Calculated properties

Crystal	Symmetry	System	Method	Remark	Result
TiIr	P4/mmm	-	PET-OMAD-S (machine-learned potential)	-	lowest zone-center optical phonon frequency (negative if imaginary) 168.7 cm⁻¹
WPtAg intermetallic	P4/nmm, no. 129	+1.2% biaxial strain in the (001) plane	r2SCAN meta-GGA	-	lowest zone-center optical phonon frequency (negative if imaginary) 32.58 cm⁻¹
Ca2SeF2	I4/mmm, no. 139	-	r2SCAN meta-GGA	-	lowest zone-center optical phonon frequency (negative if imaginary) 96.07 cm⁻¹; average κL at 300 K 5.964 W/(m·K); in-plane (⊥ c) lattice thermal conductivity at 300 K 7.124 W/(m·K); c-axis lattice thermal conductivity at 300 K 3.643 W/(m·K); directionally averaged lattice thermal conductivity at 300 K without isotope scattering 6.063 W/(m·K)
BaTa2O6 (barium metatantalate)	P-31m, no. 162	+1.6% biaxial strain in the (0001) plane	DFT (PBEsol)	-	lowest zone-center optical phonon frequency (negative if imaginary) 23.39 cm⁻¹; average κL at 300 K 3.162 W/(m·K); in-plane (⊥ c) lattice thermal conductivity at 300 K 3.909 W/(m·K); c-axis lattice thermal conductivity at 300 K 1.666 W/(m·K); directionally averaged lattice thermal conductivity at 300 K without isotope scattering 3.165 W/(m·K)
CuHg2GaTe3S	Cm, no. 8	-	r2SCAN meta-GGA	-	lowest zone-center optical phonon frequency (negative if imaginary) 31.95 cm⁻¹
ZrTi2C (zirconium titanium carbide)	Cmmm, no. 65	-	SevenNet-l3i5 (machine-learned potential)	-	lowest zone-center optical phonon frequency (negative if imaginary) 110.1 cm⁻¹
MnFe2ZnN (manganese iron zinc nitride)	P4/mmm, no. 123	-	PET-OMat-S (machine-learned potential)	-	lowest zone-center optical phonon frequency (negative if imaginary) 161.1 cm⁻¹
NbAg2Au intermetallic	I4/mmm, no. 139	-	HSE06 hybrid DFT	-	lowest zone-center optical phonon frequency (negative if imaginary) 107.5 cm⁻¹
SrClBr	R-3m, no. 166	-	SevenNet-0 (machine-learned potential)	-	lowest zone-center optical phonon frequency (negative if imaginary) 58.32 cm⁻¹
Ca2Ta2O7 (calcium pyrotantalate)	Cmcm, no. 63	at 20 GPa	r2SCAN meta-GGA	-	lowest zone-center optical phonon frequency (negative if imaginary) -207.1 cm⁻¹; mean high-frequency relative permittivity 4.259; long-wavelength refractive index n∞ averaged over polarisation directions 2.064
CaBi2ZrO6 (calcium bismuth zirconium oxide)	R-3, no. 148	-	SG4	-	lowest zone-center optical phonon frequency (negative if imaginary) 86.86 cm⁻¹
MgAlIn2 intermetallic	I-4m2, no. 119	+1.5% biaxial strain in the (001) plane	r2SCAN meta-GGA	-	lowest zone-center optical phonon frequency (negative if imaginary) 83.96 cm⁻¹
In4GeSb2S	I-42m, no. 121	-	DFT (PBEsol)	-	lowest zone-center optical phonon frequency (negative if imaginary) 39.31 cm⁻¹
Ti3Ir2CoAl3 intermetallic	P-62m, no. 189	-	HISS	-	lowest zone-center optical phonon frequency (negative if imaginary) 104.5 cm⁻¹
ordered HgS0.25Se0.75	R3m, no. 160	on the lattice of Cd4SSe3	DFT (PBEsol)	-	lowest zone-center optical phonon frequency (negative if imaginary) 16.82 cm⁻¹
BaCF	C2/m, no. 12	+2.4% biaxial strain in the (001) plane	r2SCAN meta-GGA	-	lowest zone-center optical phonon frequency (negative if imaginary) 55.83 cm⁻¹; mean high-frequency relative permittivity 2.753; long-wavelength refractive index n∞ averaged over polarisation directions 1.659
quaternary Heusler MnCoNiSn	F-43m, no. 216	-	HSE06 hybrid DFT	-	lowest zone-center optical phonon frequency (negative if imaginary) 187.3 cm⁻¹
BaAuIn3	I4mm	-1% biaxial strain in the (110) plane	HSE06 hybrid DFT	-	lowest zone-center optical phonon frequency (negative if imaginary) 47.40 cm⁻¹
MgGaAlO4 (magnesium gallium aluminum oxide)	Imma, no. 74	-	MACE-MPA-0 (machine-learned potential)	-	lowest zone-center optical phonon frequency (negative if imaginary) 143.5 cm⁻¹
LiCu3TiTe4 (lithium copper titanium telluride)	P-43m, no. 215	+3% biaxial strain in the (111) plane	HSE06 hybrid DFT	-	lowest zone-center optical phonon frequency (negative if imaginary) 56.04 cm⁻¹
TiHfNiAu intermetallic	P4mm, no. 99	-	DFT (PBEsol)	-	lowest zone-center optical phonon frequency (negative if imaginary) 99.78 cm⁻¹; e-ph resistivity at 300 K (I ∥ ab) 16.20 μΩ cm; ρph(300 K) along c 24.32 μΩ cm; λe-ph 0.253; electronic mean free path at T = 300 K 7.441 nm
V4AlC2P	P-6m2, no. 187	-	PET-OMAD-S (machine-learned potential)	-	lowest zone-center optical phonon frequency (negative if imaginary) 134.3 cm⁻¹
BaTe3 (barium tritelluride)	Cmcm, no. 63	-	PET-OMAD-S (machine-learned potential)	doubtful: it relaxed to a cell whose proportions differ from the given one's by over 8%	lowest zone-center optical phonon frequency (negative if imaginary) 22.83 cm⁻¹
ordered Cd0.6Zn0.4Te	R3m, no. 160	-	r2SCAN meta-GGA	-	lowest zone-center optical phonon frequency (negative if imaginary) 22.49 cm⁻¹
AlB3P2As2	P3m1	+2% biaxial strain in the (0001) plane	DFT (PBEsol)	-	lowest zone-center optical phonon frequency (negative if imaginary) 67.11 cm⁻¹
MoCr7	I4/mmm	+1% biaxial strain in the (001) plane	MACE-MPA-0 (machine-learned potential)	-	lowest zone-center optical phonon frequency (negative if imaginary) 152.7 cm⁻¹
AgCuZnSiS4	I-4	-	HSE06 hybrid DFT	-	lowest zone-center optical phonon frequency (negative if imaginary) 63.76 cm⁻¹
SnBi4Se7 (tin bismuth selenide)	P-3m1, no. 164	-	vdW-DF-cx	-	lowest zone-center optical phonon frequency (negative if imaginary) 25.98 cm⁻¹
β-tungstia	Pbcn, no. 60	+1% uniaxial strain along [100]	DFT (PBEsol)	-	lowest zone-center optical phonon frequency (negative if imaginary) 16.01 cm⁻¹
Re3Si4 (rhenium silicide)	I4/mmm, no. 139	at 16 GPa	PET-MAD-S 1.6 (machine-learned potential)	-	lowest zone-center optical phonon frequency (negative if imaginary) 96.23 cm⁻¹
Ruddlesden-Popper K3Zn2F7	-	+0.8% biaxial strain in the (100) plane	DFT (PBEsol)	-	lowest zone-center optical phonon frequency (negative if imaginary) 62.57 cm⁻¹; mean high-frequency relative permittivity 2.291; long-wavelength refractive index n∞ averaged over polarisation directions 1.514
Cd5OSe4	I-4m2	-	DFT (PBEsol)	-	lowest zone-center optical phonon frequency (negative if imaginary) 28.71 cm⁻¹